Relaxed structures from a DFT study of RuCp2 adsorbed on Si(111), with one F on each top Si atom

They can include metastable forms and reference structures, such as a clean host or a free molecule. Learned potentials proposed many of the starting structures, and made any amorphous part.

A slab (C10F9H19RuSi54), relaxed in r2SCAN+rVV10 with the first 27 atoms held:
93
Lattice="11.531 0 0 -5.7655 9.9862 0 0 0 31" pbc="T T F"
H 1.922 1.11 5
H 5.766 1.11 5
H 9.609 1.11 5
H 0 4.438 5
H 3.844 4.438 5
H 7.687 4.438 5
H -1.922 7.767 5
H 1.922 7.767 5
H 5.766 7.767 5
Si 1.922 1.11 6.495
Si 5.766 1.11 6.495
Si 9.609 1.11 6.495
Si 0 4.438 6.495
Si 3.844 4.438 6.495
Si 7.687 4.438 6.495
Si -1.922 7.767 6.495
Si 1.922 7.767 6.495
Si 5.766 7.767 6.495
Si 0 0 7.28
Si 3.844 0 7.28
Si 7.687 0 7.28
Si -1.922 3.329 7.28
Si 1.922 3.329 7.28
Si 5.766 3.329 7.28
Si -3.844 6.657 7.28
Si 0 6.657 7.28
Si 3.844 6.657 7.28
Si 0.001 0.002 9.628
Si 3.844 0.001 9.629
Si 7.687 0.002 9.628
Si -1.921 3.328 9.629
Si 1.922 3.327 9.63
Si 5.766 3.329 9.629
Si -3.844 6.658 9.627
Si 0.002 6.658 9.627
Si 3.844 6.654 9.625
Si 0.001 2.218 10.419
Si 3.846 2.219 10.415
Si 7.689 2.22 10.415
Si -1.92 5.548 10.404
Si 1.924 5.546 10.411
Si 5.767 5.548 10.412
Si -3.842 8.876 10.41
Si 0.002 8.876 10.41
Si 3.845 8.873 10.398
Si 3.844 8.869 12.747
Si 0 2.218 12.779
Si 3.846 2.218 12.771
Si 7.689 2.222 12.773
Si 1.925 5.547 12.766
Si 5.765 5.549 12.767
Si -1.918 5.551 12.756
Si -3.842 8.876 12.764
Si 0.002 8.876 12.765
Si 1.927 1.105 13.527
Si 5.769 1.107 13.525
Si 9.608 1.094 13.511
Si 0 4.444 13.521
Si 3.846 4.437 13.527
Si 7.693 4.448 13.518
Si -1.919 7.766 13.521
Si 1.926 7.767 13.52
Si 5.766 7.77 13.52
F 9.597 1.04 15.117
F 1.932 1.091 15.131
F 5.775 1.094 15.131
F 3.846 4.442 15.132
F -0.004 4.47 15.128
F 7.703 4.479 15.125
F -1.918 7.757 15.126
F 1.934 7.777 15.125
F 5.756 7.784 15.126
H -0.122 2.345 16.416
H 7.764 2.396 16.463
C -0.12 2.137 17.472
C 7.786 2.333 17.538
H 5.422 9.897 17.553
H 7.583 0.136 17.912
C -0.237 0.849 18.076
H 8.007 4.471 18.159
C 7.691 1.134 18.307
C 7.915 3.433 18.439
H 0.106 4.172 18.371
C 0.001 3.108 18.511
Ru 9.613 2.087 18.704
C -0.188 1.023 19.493
C 7.761 1.493 19.688
C -0.042 2.419 19.762
C 7.9 2.913 19.77
H 11.282 0.239 20.231
H 7.715 0.811 20.524
H 0.027 2.873 20.738
H 7.978 3.491 20.677

A slab (C10F9H19RuSi54), relaxed in r2SCAN+rVV10 with the first 27 atoms held:
93
Lattice="11.531 0 0 -5.7655 9.9862 0 0 0 31" pbc="T T F"
H 1.922 1.11 5
H 5.766 1.11 5
H 9.609 1.11 5
H 0 4.438 5
H 3.844 4.438 5
H 7.687 4.438 5
H -1.922 7.767 5
H 1.922 7.767 5
H 5.766 7.767 5
Si 1.922 1.11 6.495
Si 5.766 1.11 6.495
Si 9.609 1.11 6.495
Si 0 4.438 6.495
Si 3.844 4.438 6.495
Si 7.687 4.438 6.495
Si -1.922 7.767 6.495
Si 1.922 7.767 6.495
Si 5.766 7.767 6.495
Si 0 0 7.28
Si 3.844 0 7.28
Si 7.687 0 7.28
Si -1.922 3.329 7.28
Si 1.922 3.329 7.28
Si 5.766 3.329 7.28
Si -3.844 6.657 7.28
Si 0 6.657 7.28
Si 3.844 6.657 7.28
Si -1.922 3.328 9.627
Si 1.923 3.327 9.628
Si 5.765 3.327 9.627
Si -3.844 6.657 9.628
Si 0 6.657 9.628
Si 3.843 6.656 9.627
Si -1.922 9.985 9.629
Si 1.923 9.983 9.628
Si 5.765 9.984 9.628
Si 0.002 2.218 10.408
Si 3.845 2.216 10.413
Si 7.689 2.216 10.404
Si -1.92 5.546 10.409
Si 1.923 5.545 10.411
Si 5.766 5.546 10.406
Si -3.842 8.875 10.411
Si 0.002 8.875 10.412
Si 3.846 8.873 10.414
Si 0.001 2.217 12.762
Si 3.845 2.215 12.77
Si 7.689 2.214 12.756
Si -1.921 5.545 12.764
Si 1.923 5.543 12.766
Si 5.765 5.544 12.759
Si -3.843 8.876 12.766
Si 0.002 8.875 12.767
Si 3.846 8.869 12.771
Si 1.922 1.108 13.524
Si 5.771 1.108 13.523
Si 9.611 1.105 13.513
Si 0 4.434 13.522
Si 3.846 4.435 13.523
Si 7.687 4.432 13.509
Si -1.92 7.765 13.517
Si 1.922 7.76 13.525
Si 5.771 7.759 13.523
F 1.911 1.115 15.129
F 5.788 1.117 15.128
F 9.608 1.11 15.119
F 0.001 4.433 15.13
F 3.851 4.438 15.128
F 7.678 4.426 15.116
F 5.784 7.744 15.129
F -1.921 7.76 15.123
F 1.914 7.751 15.13
H 8.017 2.582 16.914
H -3.557 6.227 16.925
H -0.818 2.666 17.031
H -0.865 6.278 17.112
C 8.615 2.592 17.812
C -2.983 6.224 17.838
C -1.49 2.635 17.873
C -1.558 6.252 17.938
Ru -2.298 4.412 18.845
C 8.114 2.565 19.149
C -1.108 2.634 19.25
C -3.518 6.192 19.162
C -1.212 6.239 19.324
H 7.075 2.529 19.435
H 6.966 6.169 19.421
H -0.097 2.66 19.626
H -0.212 6.255 19.727
C 9.232 2.59 20.039
C -2.424 6.202 20.081
H 9.186 2.577 21.116
H -2.499 6.185 21.157

A slab (C10F9H19RuSi54), relaxed in r2SCAN+rVV10 with the first 27 atoms held:
93
Lattice="11.531 0 0 -5.7655 9.9862 0 0 0 31" pbc="T T F"
H 1.922 1.11 5
H 5.766 1.11 5
H 9.609 1.11 5
H 0 4.438 5
H 3.844 4.438 5
H 7.687 4.438 5
H -1.922 7.767 5
H 1.922 7.767 5
H 5.766 7.767 5
Si 1.922 1.11 6.495
Si 5.766 1.11 6.495
Si 9.609 1.11 6.495
Si 0 4.438 6.495
Si 3.844 4.438 6.495
Si 7.687 4.438 6.495
Si -1.922 7.767 6.495
Si 1.922 7.767 6.495
Si 5.766 7.767 6.495
Si 0 0 7.28
Si 3.844 0 7.28
Si 7.687 0 7.28
Si -1.922 3.329 7.28
Si 1.922 3.329 7.28
Si 5.766 3.329 7.28
Si -3.844 6.657 7.28
Si 0 6.657 7.28
Si 3.844 6.657 7.28
Si 0.001 -0.001 9.628
Si 3.844 -0.001 9.628
Si -1.92 3.331 9.626
Si 1.922 3.329 9.629
Si 5.765 3.329 9.627
Si -3.842 6.657 9.628
Si 0.003 6.657 9.629
Si 3.844 6.657 9.629
Si 1.924 9.984 9.627
Si 0.001 2.218 10.409
Si 3.845 2.217 10.411
Si 7.69 2.218 10.401
Si -1.918 5.549 10.412
Si 1.926 5.546 10.416
Si 5.767 5.546 10.41
Si -3.842 8.874 10.411
Si 0.003 8.876 10.409
Si 3.846 8.875 10.414
Si -0.001 2.219 12.763
Si 3.844 2.215 12.767
Si 7.692 2.22 12.752
Si 1.927 5.547 12.774
Si 5.768 5.545 12.765
Si -1.915 5.551 12.768
Si -3.841 8.872 12.766
Si 0.005 8.878 12.763
Si 3.847 8.875 12.77
Si 1.918 1.105 13.516
Si 5.773 1.112 13.514
Si 9.609 1.11 13.52
Si 0.005 4.436 13.526
Si 3.851 4.432 13.527
Si 7.695 4.436 13.511
Si -1.915 7.77 13.525
Si 1.925 7.768 13.526
Si 5.769 7.762 13.525
F 1.904 1.105 15.121
F 5.791 1.121 15.12
F 9.594 1.119 15.127
F 0.006 4.431 15.131
F 3.861 4.42 15.134
F 7.698 4.422 15.118
F -1.905 7.777 15.13
F 1.919 7.775 15.132
F 5.77 7.754 15.13
H 3.571 2.072 16.742
H 7.79 2.244 17.054
H 6.247 4.454 17.199
H -0.734 9.837 17.222
C 3.786 1.648 17.709
C 4.56 0.474 17.965
C 7.424 2.706 17.958
C 6.608 3.875 18.034
Ru 5.524 2.194 18.897
C 3.346 2.17 18.965
H 2.74 3.051 19.107
C 7.669 2.251 19.29
C 4.603 0.274 19.378
C 6.349 4.144 19.413
H 8.254 1.387 19.567
H 5.761 4.962 19.799
H -0.653 9.457 19.889
C 3.854 1.321 19.997
C 7.005 3.14 20.189
H 3.698 1.449 21.057
H 7 3.067 21.266

A slab (C10F9H19RuSi54), relaxed in r2SCAN+rVV10 with the first 27 atoms held:
93
Lattice="11.531 0 0 -5.7655 9.9862 0 0 0 31" pbc="T T F"
H 1.922 1.11 5
H 5.766 1.11 5
H 9.609 1.11 5
H 0 4.438 5
H 3.844 4.438 5
H 7.687 4.438 5
H -1.922 7.767 5
H 1.922 7.767 5
H 5.766 7.767 5
Si 1.922 1.11 6.495
Si 5.766 1.11 6.495
Si 9.609 1.11 6.495
Si 0 4.438 6.495
Si 3.844 4.438 6.495
Si 7.687 4.438 6.495
Si -1.922 7.767 6.495
Si 1.922 7.767 6.495
Si 5.766 7.767 6.495
Si 0 0 7.28
Si 3.844 0 7.28
Si 7.687 0 7.28
Si -1.922 3.329 7.28
Si 1.922 3.329 7.28
Si 5.766 3.329 7.28
Si -3.844 6.657 7.28
Si 0 6.657 7.28
Si 3.844 6.657 7.28
Si 7.692 0 9.625
Si -1.92 3.327 9.629
Si 1.923 3.326 9.629
Si 5.767 3.326 9.627
Si -3.841 6.656 9.629
Si 0 6.654 9.628
Si 3.844 6.657 9.627
Si -5.763 9.985 9.629
Si -1.921 9.985 9.628
Si 0.003 2.217 10.415
Si 3.847 2.217 10.41
Si 7.69 2.216 10.412
Si -1.92 5.544 10.416
Si 1.925 5.545 10.409
Si 5.767 5.545 10.404
Si -3.84 8.873 10.415
Si 0.006 8.875 10.398
Si 3.847 8.874 10.412
Si 0.011 8.874 12.747
Si 0.006 2.215 12.772
Si 3.848 2.215 12.765
Si 7.691 2.213 12.768
Si -1.918 5.543 12.774
Si 1.927 5.544 12.763
Si 5.766 5.543 12.756
Si -3.838 8.871 12.773
Si 3.848 8.874 12.768
Si 1.93 1.105 13.526
Si 5.769 1.101 13.519
Si 9.615 1.106 13.527
Si 0.009 4.435 13.525
Si 3.849 4.434 13.521
Si 7.684 4.433 13.518
Si -1.904 7.768 13.511
Si 1.925 7.762 13.519
Si 5.768 7.758 13.519
F 1.942 1.107 15.131
F 5.763 1.083 15.126
F 9.611 1.106 15.131
F 0.021 4.444 15.13
F 3.855 4.438 15.126
F 7.656 4.425 15.125
F 5.756 7.741 15.127
F -1.861 7.79 15.117
F 1.911 7.759 15.125
H -2.138 5.508 16.453
H -3.954 8.647 16.499
H -1.683 9.813 17.368
C -1.925 5.617 17.503
H 0.061 6.652 17.511
C -3.67 8.793 17.528
C -2.468 9.41 17.99
C -0.761 6.223 18.065
H 7.818 4.681 18.469
C -2.762 5.18 18.574
H 6.137 7.906 18.644
Ru -2.524 7.346 18.689
C -4.435 8.399 18.667
C -2.49 9.398 19.418
C -0.878 6.161 19.488
C -2.115 5.517 19.803
C -3.705 8.773 19.837
H -1.724 9.794 20.067
H -0.159 6.534 20.2
H -2.493 5.319 20.794
H -4.018 8.614 20.857
